Computed values

titanium molybdenum carbide Ti3Mo2C5 (C2/m, monoclinic) by PBEsol => aggregate shear-wave velocity VS 5.702 km/s, θD from elastic constants 874.1 K
Ag1 Ca4 Co2 Cu3 O4 S4 (C222, orthorhombic) by MACE-MPA-0 (machine-learned potential) (remark: doubtful: it relaxed to a cell whose proportions differ from the given one's by over 8%) => aggregate shear-wave velocity VS 2.445 km/s, θD from elastic constants 331.9 K
Al3 Ir1 Ni1 Pd1 Zr3 (P-6, hexagonal) by PET-OMat-S (machine-learned potential) => aggregate shear-wave velocity VS 2.638 km/s, θD from elastic constants 341.2 K
beryllium cadmium mercury telluride BeCdHg2Te4 (I-4, tetragonal) by r2SCAN => aggregate shear-wave velocity VS 1.647 km/s, θD from elastic constants 173.5 K
rubidium potassium tin iodide Rb3KSn2I12 (P1, triclinic) by MACE-MPA-0 (machine-learned potential) => aggregate shear-wave velocity VS 0.745 km/s, θD from elastic constants 69.84 K
Al4 As1 P3 (Pm-3m, cubic) by LDA => aggregate shear-wave velocity VS 3.688 km/s, θD from elastic constants 484.8 K
Al2 As2 Ga2 N1 P1 (C2, monoclinic) by r2SCAN => aggregate shear-wave velocity VS 3.675 km/s, θD from elastic constants 458.7 K
Ba1 Ca3 N2 Sb2 Sr2 (Fmmm, orthorhombic) by PET-OMat-S (machine-learned potential) => aggregate shear-wave velocity VS 2.992 km/s, θD from elastic constants 328.0 K